DFT results

When γ-Rh2SrAs2 is calculated with OFR2, the atomic volume is 19.5 Å^3/atom.
We ran PET-OMat-S (machine-learned potential) on ScYN2 (scandium yttrium nitride) (Pmm2) (remark: without LO-TO splitting) and found that its highest-frequency Γ mode without LO–TO splitting is 600 cm-1.